DFT results

Task: estimate the r²SCAN+rVV10 result for an m-Hf0.5Zr0.5O2 (111) slab in vacuum (P21/c, 5 cation layers) (Hf and Zr ordered on alternate planes, each surface having 1 × (2 N in place of 3 O) per 49 Å²) (remark: not checked against measurements).
Answer: mean bond length of O bound to 4 cations (at the face with the higher vacuum level) 2.22 Å and mean Bader charge of O bound to 4 cations (at the face with the higher vacuum level) -1.37 e

Q: What does r²SCAN+rVV10 give for a freestanding (111)-oriented ZrO2 thin film 5 cation layers thick, cut from the ferroelectric orthorhombic Pca2_1 phase (bulk P along [001], NH3 surface density of 3 per 46 Å² on each of the two faces) (remark: not checked against measurements)?
A: The mean bond length of O bound to 4 cations (at the polarization's positive face) is 2.21 Å and the mean Bader charge of O bound to 4 cations (at the polarization's positive face) is -1.36 e.